Crystal; Symmetry; Case; Theory; Remark; Result
single oxygen atom adsorbed on a suspended SnO monolayer; -; -; hybrid DFT (HSE06); not checked against measurements; binding energy of the free neutral atom to the sheet (positive if bound) 3.75 eV
3.12 cat.% Mg-doped tetragonal Hf₀.₅Zr₀.₅O₂ (P42/nmc) with 1.56% compensating plus 3.12% uncompensated vacancies on the O sites; -; stress-free, one quasi-random Zr16Hf15MgO61 cell; DFT-PBEsol; "the same calculation in r2SCAN+rVV10 missed its lab check; the tetragonal cell is distorted, and is tetragonal only on average; the cell is held, and may deform if free"; "one third of the trace of the static dielectric tensor at fixed strain 34.0; lowest principal low-frequency permittivity at constant strain, electronic plus ionic 22.0; intermediate principal static dielectric constant at constant strain 39.0; highest principal static relative permittivity at constant strain 41.1"
the sublimation Au2(C10H17N2)2(s) → Au2(C10H17N2)2(g) (C10H17N2 has SMILES CC1(C)CC2CC(C)(C)[N-]C2=N1); -; molecular crystal, space group Pbca, 4 formula units per primitive cell; r²SCAN+rVV10//rev-vdW-DF2; the same calculation in rev-vdW-DF2 missed its lab check on differences between like compounds; "static energy of sublimation ΔE_sub, phonons and molecular vibrations excluded 169.2 kJ mol⁻¹; latent heat of sublimation at 298 K, estimated by subtracting 2RT from the static energy 164.2 kJ mol⁻¹"
hafnium(IV) oxide; Pca2₁, No. 29; nearest-neighbor V_O–C_O pair, charge -1, spin 1/2, on the O site with 3 Hf at a mean 2.10 Å and the O site with 4 Hf at a mean 2.18 Å, about C1 symmetry; r²SCAN on HSE06 geometries; "this charge is never the stable one; the electron may be partly the host's own"; "integrated spin density summed over all C sites 0.07 electrons; integrated spin density summed over all Hf sites 0.63 electrons; integrated spin density summed over all O sites 0.30 electrons"
bare TiN(100); -; "reaction Hf(MeCp)2Me(OMe) → C14H19HfO* + H* (by C-H scission, with the H going to the surface's N; Hf(MeCp)2Me(OMe) = methoxo(methyl)bis(methylcyclopentadienyl)hafnium), 1.16 nm² cell"; r²SCAN+rVV10; not checked against measurements; energy change of reaction from isolated reactants to adsorbed products -0.57 eV
beta-Sn twin boundary with twin plane (212); -; -; DFT-PBEsol; "the same calculation in r2SCAN missed its lab check; may depend on the cell's size; the boundary is a wide layer"; GBE (grain boundary energy) 0.277 J m-2
amorphous In-Ga-Zn oxide (In:Ga:Zn = 5:1:3); -; "O atom (bonded to 1 In, 1 Ga and 2 Zn; 3.10 Å from the defect) at an O vacancy holding two H (charge 0; as two H on metals; the missing O was bonded to 3 In and 1 Ga; nearest metals Ga at 1.9 Å, In at 2.3 Å, In at 2.3 Å, In at 2.4 Å and In at 3.5 Å)"; LAK on r²SCAN geometries; "such values missed their lab check; a learned potential made the glass"; C_Q (e²qQ/h) of ¹⁷O 2.45 MHz
Si–N bond cleavage in SiH₂(NH₂)-NHSiH₃ (a cluster model of H-rich nitride or polysilazane) by HF₂⁻ in aqueous solution; -; 3 further explicit waters, etchant at 1 mol/L, associative path; ωB97M-V/SMD//B3LYP-D4; this method missed its lab check; "ΔE(IM3, adduct) relative to separated reactants -80.3 kJ mol⁻¹; E_elec(PC) rel. to isolated reactants -122.0 kJ mol⁻¹"
nitrogen incorporated in place of oxygen in an amorphous In-Ga-O network (In-to-Ga ratio of 1 to 2); -; at an O site originally bonded to Ga at 1.88 Å, Ga at 1.94 Å, Ga at 2.03 Å, Ga at 2.07 Å; HISS; "a learned potential made the glass; not checked against measurements, and a related check on crystals missed; one site in one model"; "energy change on filling the oxygen vacancy from ½N₂ (charge 0 before and -1 after, Fermi level at the conduction band edge, negative if favourable) -0.32 eV; energy change on filling the oxygen vacancy from ½N₂ (charge +2 before and -1 after, Fermi level at the conduction band edge, negative if favourable) -1.14 eV"
gaseous HfF(NH3); -; name: amminefluorohafnium; binary-encounter-Bethe (BEB) theory on Hartree-Fock orbitals with an ωB97M-V threshold; "not checked against measurements; its ionization threshold is unsure; Hartree-Fock's electronic state may differ from DFT's"; "Maxwell-averaged electron ionisation rate coefficient ⟨σv⟩ at Te = 2 eV 3.1e-15 m³/s; Maxwell-averaged electron ionisation rate coefficient ⟨σv⟩ at Te = 3 eV 1.2e-14 m³/s; Maxwell-averaged electron ionisation rate coefficient ⟨σv⟩ at Te = 5 eV 3.8e-14 m³/s; Maxwell-averaged electron ionisation rate coefficient ⟨σv⟩ at Te = 10 eV 1.1e-13 m³/s"
H-capped silicon (100)-(2×1) surface, one H on each atom of the dimers; -; tricarbonyl(1,3-cyclohexadiene)ruthenium adsorbed, 1.18 nm² cell, gas at 10 Pa; transition-state theory on optB88-vdW//r²SCAN+rVV10; not checked against measurements; common logarithm of the fraction of sites occupied by the intact molecule at equilibrium at 250 °C, disregarding reactions -8.3
carbon; Fd3̄m, No. 227; under a constant hydrostatic pressure of 8 GPa, in tension along [100], other stresses relaxed, stress and strain counted from the hydrostatic state; DFT (r2SCAN); -; stiffness of the softest long-wavelength acoustic mode at a tensile strain of 32.5% -1.2 GPa